Calculated properties

orthorhombic In₂HfO₃ (Pnma) by r2SCAN+rVV10 → formation enthalpy -2.18 eV atom⁻¹
trigonal potassium bismuthate (P3̄1c) by HSE06 → formation enthalpy -1.10 eV atom⁻¹
monoclinic YHfF₇ (P2₁) by r2SCAN → formation enthalpy -4.27 eV atom⁻¹
orthorhombic langbeinite-type K₂Ca₂(SO₄)₃ by r2SCAN → formation enthalpy -2.26 eV atom⁻¹